First-principles data

We ran transition-state theory on RPBE//r2SCAN+rVV10 on the reaction In-O-H* + SiCl4 → In-O-SiCl3* + HCl (next cycle's ligand exchange; following O-H* + InMe3 → O-InMe2* + CH4 and then O-InMe2* + H2O → O-InMe(OH)* + CH4 and then O-InMe(OH)* + H2O → O-In(OH)2* + CH4; the grafted In is bonded to one O and one OH of the surface) on α-cristobalite SiO2(101) at a hydroxyl coverage of 4.9 nm⁻² (one OH per silanol Si) (in-plane supercell area of 1.63 nm²) (remark: r2SCAN+rVV10 missed its lab check on barriers; a lower path may exist; other bonds change too; the starting surface has a lower form) and found that its log10(r/s⁻¹) per free site from the gas at 1 Torr and 100 °C is -9.0, its log10(r/s⁻¹) per free site from the gas at 1 Torr and 200 °C is -6.9, its log10(r/s⁻¹) per free site from the gas at 1 Torr and 300 °C is -5.6, its log10(r/s⁻¹) per free site from the gas at 1 Torr and 400 °C is -4.6, its log₁₀ of the barrier-crossing rate constant (s⁻¹) from an intermediate at 100 °C is -0.7 and its log₁₀ of the barrier-crossing rate constant (s⁻¹) from an intermediate at 200 °C is 2.1. We ran LAK on r2SCAN geometries on an O atom (bonded to 3 In and 1 Zn; 3.92 Å from the defect) at an O vacancy holding two H (charge 0; as two H on metals; the missing O was bonded to 4 In; nearest metals In at 2.1 Å, In at 2.3 Å, In at 2.4 Å, In at 2.8 Å and Zn at 3.7 Å) in amorphous ternary oxide containing indium and zinc in a mole ratio of 2 to 1 (remark: such values missed their lab check; a learned potential made the glass; the sign means little, as η is near 1) and found that its oxygen-17 quadrupolar coupling C_Q is -3.05 MHz. We ran RPBE//r2SCAN+rVV10 on the etch step (*C)3CH + H(g) → (*C)2CH2 + *C• (H• breaking the C-C back bond) on diamond(111) with one H on each top C atom (simulation cell of 0.88 nm²) (remark: not checked against measurements) and found that its initial-state adsorption energy Ead (negative for binding) is 0.07 eV and its product energy relative to the separated reactants is 1.77 eV. When gaseous tBu (name: tert-butyl radical) is calculated with binary-encounter-Bethe (BEB) theory on G0W0 levels//ωB97X-D3(BJ) (remark: not checked against measurements), the electron-impact ionisation rate coefficient for Maxwellian electrons at kT = 2 eV is 4.3e-16 m³/s, the electron-impact ionisation rate coefficient for Maxwellian electrons at kT = 3 eV is 2.7e-15 m³/s, the electron-impact ionisation rate coefficient for Maxwellian electrons at kT = 5 eV is 1.6e-14 m³/s and the electron-impact ionisation rate coefficient for Maxwellian electrons at kT = 10 eV is 8.3e-14 m³/s. When hydrogen interstitial defect in amorphous In-Ga-Zn oxide of metal composition In:Ga:Zn = 5:1:6 (sample mean) is calculated with HSE06 + transition-state theory with r2SCAN prefactors (remark: a learned potential made the glass; the activation energy is too high, to judge by measurements), the log₁₀(D / cm² s⁻¹) in charge state +1 at 100 °C is -15.5. We ran B3LYP-D4/C-PCM with no outer waters on Hf(C6H4NO2)(OH)5²⁻ (aq) (pentagonal bipyramidal, singlet, ligand bound by 1 carboxyl O and 1 ring N; ligand, in any protonation state: picolinate) and found that its distance from the most positive H to its bonded O atom is 0.966 angstrom, its E_ZPE is 408.3 kJ mol⁻¹ and its CN(Hf) is 7. We ran GGA-PBEsol on random substitution of molybdenum by niobium in Mo (space group Im-3m) (6.0 for every 100 atomic sites of the perfect crystal) and found that its typical Nb–Nb NN distance is 3.23 angstrom, its typical interatomic distance from niobium to the closest molybdenum atom is 2.71 angstrom and its typical Mo–Mo NN distance is 2.69 angstrom. When a complex of a beryllium dopant on a gallium site and an oxygen dopant on an arsenic site in ZB GaAs (charge -1, spin 1/2, about Cs symmetry, nucleus: Ga with 4 As at 2.44 to 2.46 Å, 4.06 Å from the atom with the most spin) is calculated with HSE (remark: this charge is never the stable one; the isotropic part lacks core polarization), the gallium-69 hyperfine parameter along the principal axis of weakest coupling is 119 MHz, the ⁶⁹Ga principal hyperfine coupling constant (second largest in magnitude) is 121 MHz and the ⁶⁹Ga principal hyperfine coupling constant (largest in magnitude) is 140 MHz. When the transition state of the gas-phase protolysis WH2Cp2 + CH3CH2OH → WH2(CH3CH2O)Cp + CpH (singlet path) is calculated with ωB97X-D3(BJ), the H···C separation in the nascent bond is 1.35 angstrom and the BO_Mayer(H–C) of the forming bond is 0.53. We ran ωB97M-V//r2SCAN+rVV10 on the reaction Mg* + 2 F* → Mg vacancy + MgF2(g) at a top Mg atom (originally bonded to 3 O and 3 F) on fluorinated MgO(111), with 13.1 F per nm² (surface area of 1.22 nm² per cell) (remark: not checked against measurements) and found that its energy required for desorption of the etch product is 6.96 eV. We ran harmonic transition-state theory on optB88-vdW//rev-vdW-DF2 on the reaction RhCl(CO)2* → RhCl(CO)* + CO* on Si-terminated MnP-type RhSi(011) (axes b < a < c) precovered with 3.8 N(CH3)2 per nm² (in-plane cell area 1.58 nm²) (remark: the same calculation in rev-vdW-DF2 missed its lab check on clean surfaces' barriers; may be too fast, as any rise to the separated fragments isn't counted) and found that its 200 °C forward rate constant, log10(k/s⁻¹) is 2.9, its 300 °C forward rate constant, log10(k/s⁻¹) is 4.7, its 400 °C forward rate constant, log10(k/s⁻¹) is 6.0 and its base-10 logarithm of the reaction probability per incident gas molecule at 300 °C, if not blocked by the layer is 0.0. When the cleavage of the Si–Si bond in the Si cluster model SiH2(SiH3)-SiH3 by HF in water (extra explicit waters: 2, etchant: 1 M, mechanism: associative) is calculated with DLPNO-CCSD(T)/CBS//B3LYP-D4 plus ωB97M-V/SMD solvation (remark: this method missed its lab check; the change with temperature is unreliable), the log10 of the Eyring rate constant per bond (s⁻¹) at 80 °C and 1 M etchant is -9.1.